Calculated properties

HSE06 on r2SCAN geometries run on elemental silicon (Fd-3m), Ag_i at the core of the undissociated 60° dislocation, Burgers vector 1/2⟨110⟩, line along ⟨110⟩, glide plane (111), core structure: glide set, with a 5/7 ring and its core atoms paired along the line, one defect per 15.4 Å of line (remark: not checked against measurements) finished: lowest-formation-energy charge state in the dislocation core, E_F at midgap = 1 e, most stable charge state in the bulk with the Fermi level at mid-gap = 1 e
HSE06 run on ZrSiO4 (I41/amd), interstitial Ca, in the lowest form on its migration path (remark: not checked against measurements) finished: relaxation volume of the defect with charge +2, electron chemical potential at the VBM = 17.2 Å³, ΔV_rel (q = +2, E_F = E_C) = 26.0 Å³
ωB97M-V/SMD//B3LYP-D4 run on the aqueous cleavage of the Si-N bond of Si(OH)3-N(SiH3)2 (a cluster model of silicon nitride) by acetic acid, 3 further explicit waters, etchant at 1 mol/L, associative path (remark: this method missed its lab check) finished: ΔE_elec of the reactant complex vs. separated reactants = -49.0 kJ mol⁻¹, electronic energy of the first saddle point (Si–O bond formation) measured from the separated reactants = 18.1 kJ mol⁻¹, electronic energy of the adduct intermediate relative to the separated reactants = -31.4 kJ mol⁻¹, ΔE_elec of the Si–N bond-breaking transition state TS2 vs. separated reactants = -19.6 kJ mol⁻¹, ΔE_elec of the product complex vs. separated reactants = -50.7 kJ mol⁻¹
r2SCAN-D4/SMD//B3LYP-D4 with no outer waters run on the aqueous equilibrium [Ta(HPO4)(OH)4(H2O)]⁻ + H3PO4 ⇌ [Ta(HPO4)(H2PO4)(OH)3]⁻ + 2 H2O, ligand, in any protonation state: phosphate (remark: not checked against measurements, and ωB97M-V/SMD's mean absolute error on binding constants is 9.3 log units) finished: log K at 25 °C = 7.5
PBEsol run on Sb impurity at the coincidence-matched Cu(111)/Ta(110) (bcc) heterointerface, 0.78 nm² of interface per solute atom, supercell with 14:10 surface cells, rotation angle 10.2°, in-plane strains in Ta of 3.1% and -2.7% (remark: not checked against measurements; an idealized interface, with no sites tried inside the Ta) finished: solute segregation energy to the lowest-energy site from a substitutional site in bulk Cu (negative if bound) = -0.57 eV
TASK run on Ge vacancy near the interface of pseudomorphic Si on Si0.75Ge0.25(001), distance into Si0.75Ge0.25 from interface 1: 7.5 Å, first coordination shell of 2 Ge and 2 Si (remark: one site in one model; a nearby site is lower; a lower state of another sort isn't counted; includes a wider rearrangement of the stack; the same calculation in HSE06 missed its lab check) finished: disproportionation energy U_eff for 2 D^q → D^(q+1) + D^(q−1), q = -1 = 0.20 eV
HSE06 run on SiO2 on biaxially strained Si0.75Ge0.25(001) (in-plane lattice constant of Si), Si dangling bond (backed by two Si and one Ge, a model of the Pb1 centre) with added Cl near the interface, z = 1.0 Å into Si0.75Ge0.25, with z = 0 at interface 1 (remark: one site in one model; shallow levels aren't counted; a lower structure may be missing; its depth differs with its charge) finished: charge state stable throughout the band gap of Si0.75Ge0.25 = 0.00 e
RPBE + transition-state theory with a kT/h prefactor run on regular Hf-O bond in the interfacial region of orthorhombic Hf0.5Zr0.5O2(100) on amorphous SiO2, 0.2 Å into the orthorhombic Hf0.5Zr0.5O2 from interface 1, total charge 0, reaction: among the atoms of Hf-O + HF, a step that breaks Zr-O, Hf-O, Hf-O, Hf-O, Si-O and F-H and forms Zr-O, Hf-O, Hf-O, Si-F and O-H (remark: one path at one site in one model; a more direct path may be much lower; an end point may not be fully relaxed; the path dips below its end; not checked against measurements) finished: log10 k_−1 (k_−1 in s⁻¹, reverse step, ZPE-corrected) at 125 °C = -8.7, log10 k_−1 (k_−1 in s⁻¹, reverse step, ZPE-corrected) at 400 °C = 0.4
PBEsol run on titanium trialuminide (I4/mmm), C interstitial defect next to an Al-site vacancy, Al vacancy on the 4d site, D0_22 structure (remark: not checked against measurements) finished: E_f − E_f,min for C sites, Al-rich limit bounded by zero native defect formation energy = 2.46 eV, E_f − E_f,min for C sites, Ti-rich limit bounded by zero native defect formation energy = 1.84 eV, formation energy relative to the most stable C site, at the midpoint of the chemical potential range = 2.15 eV
PBEsol on rescaled r2SCAN geometries run on osmium monosilicide (Pm-3m), freestanding 1.1-nm-thick (111)-oriented thin film, 13 atomic planes, top and bottom surfaces terminated by silicon (remark: not checked against measurements) finished: excess energy with respect to bulk at 0 K with diamond-cubic silicon as the reference for surplus atoms = 0.226 eV/atom, nominal-area surface energy γ (0 K, excess atoms at the chemical potential of bulk Si in the diamond structure) = 1.57 J m-2
rev-vdW-DF2 run on decomposition of surface-bound Al(C2H5)F2 to surface-bound AlF2 and C2H5 on aluminum-terminated Ni2Al3(10-11) (remark: this method missed its lab check) finished: activation barrier relative to the adsorbed reactant = 0.53 eV, transition-state energy referenced to the vapour-phase reactant = -1.83 eV
rev-vdW-DF2 run on Co(CO)3(NO)(ads) → Co(CO)2(NO)(ads) + CO(ads) on the Si-terminated (111) surface of CoSi2 at a CH3 precoverage of 5.4 nm⁻², cell cross-section 1.12 nm^2 (remark: this method missed its lab check on clean surfaces' barriers; the surface itself rearranges; any barrier to entering the layer is left out) finished: transition-state energy referenced to the vapour-phase reactant = -0.26 eV
rev-vdW-DF2 run on a 6-layer stack of BN in Ab Bc Ab Bc Ca Bc stacking, sites lettered from the bottom, anions in capitals (remark: not checked against measurements) finished: out-of-plane distance between the interfacial atomic planes of layers 1 and 2 from the bottom = 3.272 Å, out-of-plane distance between the interfacial atomic planes of layers 2 and 3 from the bottom = 3.258 Å, out-of-plane distance between the interfacial atomic planes of layers 3 and 4 from the bottom = 3.257 Å, out-of-plane distance between the interfacial atomic planes of layers 4 and 5 from the bottom = 3.261 Å, out-of-plane distance between the interfacial atomic planes of layers 5 and 6 from the bottom = 3.272 Å
r2SCAN+rVV10 run on hydroxylated bixbyite In2O3(111) with 3.4×10¹⁴ cm⁻² bridging OH groups, reaction O-InMe2* + OH → O-InMe(OH)* + Me (ligand's substitution by a radical; following O-H* + InMe3 → O-InMe2* + CH4; the grafted In is bonded to one O and one OH of the surface), periodic surface cell, 1.78 nm² (remark: not checked against measurements) finished: reaction energy at the most stable site found, from separated reactants to separated products = -1.57 eV, reaction energy to the adsorbed product state, referenced to the separated reactants, before desorption = -1.54 eV
HSE06-D3(BJ)//r2SCAN+rVV10 run on surface-fluorinated α-Al2O3(0001), 10.2 F nm⁻², reaction Al* + 3 F* + CF3COOH(g) → Al vacancy + AlF2(CF3COO)(g) + HF(g) at a top Al atom (originally bonded to 3 F and 3 O), rebuilt surface structure, A_cell = 1.37 nm² (remark: r2SCAN+rVV10 missed its lab check on which materials etch; the surface has many rebuilt forms, and lower ones may exist) finished: net reaction energy per atom removed = 4.33 eV
r2SCAN run on zinc-blende aluminium arsenide (F-43m), Zn atom occupying an Al lattice site next to an Al-site vacancy, in the lowest-lying minimum on its diffusion path (remark: the pair may not be bound; a rival form or path lies close; an unsure charge correction; not checked against measurements) finished: relaxation volume of the defect with charge -4, electron chemical potential at the VBM = -5.8 Å³, ΔV_rel (q = -4, E_F = E_C) = 6.8 Å³
r2SCAN-D4/SMD//B3LYP-D4 run on Si–N bond cleavage in Si(NH2)2(OH)-NHSiH3 (silicon nitride cluster model) via acid hydrolysis with aqueous H3O⁺, 1 further explicit water, [etchant] = 1 M, associative path, not the lowest found (remark: this method missed its lab check; with so few waters the barrier may be far off; ωB97M-V's Si-N barriers are far below those from measured etch rates) finished: Gibbs free energy barrier at 25 °C (largest rise from the reactants or any preceding minimum) = 88.3 kJ mol⁻¹
ωB97M-V/C-PCM//B3LYP-D4 run on oxidation of the Ge–Ge bond in the germanium cluster model Ge(GeH3)3–GeH3 by ClO⁻ in aqueous solution, 3 additional explicit water molecules, 1 M etchant, single-step oxidation (remark: this method missed its lab check; the change with temperature is unreliable; only the oxidant's O transfer was searched, and its Cl transfer may be much faster; ωB97M-V's barriers for Ge and SiGe are far above those from measured etch rates) finished: per-bond log10 TST rate (rate in s⁻¹) for 1 M etchant at T = 80 °C = -5.6
r2SCAN run on disilicon dinitride oxide (Cmc21), migration of the Ni interstitial, path: the lowest for long-range travel along one line, charge +1 (remark: a rival form or path lies close; the supercell may bias an open shell's anisotropy; a doubtful electronic state; it may have changed its form; not checked against measurements) finished: migration energy at -2% biaxial strain in the (001) plane = 0.373 eV
rev-vdW-DF2 run on Al(C2H5)2 adsorbed on Al/Cu-terminated θ-CuAl2(101) (remark: this method missed its lab check) finished: E_form (ref. Al(s), CH4(g), H2(g)) = 1.99 eV
r2SCAN run on a-InGaO (In:Ga = 3:1), O atom (bonded to 3 In and 1 Ga; 3.12 Å from the defect) at an O vacancy with one H 2.6 Å away (charge -1; as H on metal; the missing O was bonded to 3 In; the metals nearest to the vacant site are In at 1.6 Å, In at 2.2 Å, In at 2.5 Å, In at 2.8 Å and Ga at 3.0 Å) (remark: such values missed their lab check; a learned potential made the glass; it may ionize in a larger cell; metals trap two of the electrons, and in HSE06 such forms are almost never as stable as charge +1) finished: oxygen-17 quadrupolar coupling C_Q = 2.88 MHz, asymmetry parameter of the nuclear quadrupole interaction = 0.71
HSE06 on r2SCAN geometries run on amorphous In-Ga-Zn-O (In:Ga:Zn = 3:2:1), O atom (bonded to 1 In, 1 Ga and 1 Zn; 1.67 Å from the defect) at interstitial H (charge +1; as a hydroxyl; nearest metals Ga at 2.2 Å, Ga at 2.4 Å, Zn at 2.5 Å, In at 3.0 Å and In at 3.0 Å) (remark: such values missed their lab check; a learned potential made the glass) finished: oxygen-17 quadrupolar coupling C_Q = -3.73 MHz
r2SCAN run on zinc-blende gallium monoarsenide (F-43m), Se atom occupying an As lattice site next to a Si atom occupying an As lattice site, charge state 0 (remark: such values missed their lab check; one k-point can split like atoms by about 0.3 eV) finished: initial-state E_B(defective) − E_B(pristine) for As 3d, averaged over 2 atoms 3.5 Å from the defect center = 0.00 eV, arsenic 3d initial-state chemical shift in binding energy, referenced to the perfect lattice and averaged over the 2 atoms in the lower-valued of 2 distinct sets lying 5.3 Å from the centre of the defect = -0.11 eV, initial-state As 3d core-level binding energy shift relative to the pristine crystal, averaged over 2 atoms at 5.3 Å from the defect center (higher value of 2 inequivalent site types at that distance) = 0.11 eV, As 3d binding energy shift from the defect-free crystal in the initial-state approximation, for one atom 6.0 Å from the defect centre (lower value of 2 site types at this distance) = -0.11 eV, initial-state ΔE_B(As 3d) w.r.t. perfect crystal (one atom at r = 6.0 Å from defect center, higher-valued of 2 site types at this r) = 0.12 eV
r2SCAN run on grain boundary diffusion of Cl along the Σ5 (310)[001] symmetric tilt grain boundary in fcc Ag (remark: this method missed its lab check) finished: substitutional chlorine energy relative to the most stable chlorine state there = 0.00 eV, energy of the Cl_Ag–v_Ag pair above the most favourable Cl configuration there = 0.17 eV, energy of the Cl interstitial/interstitialcy relative to the lowest-energy Cl configuration there = 0.21 eV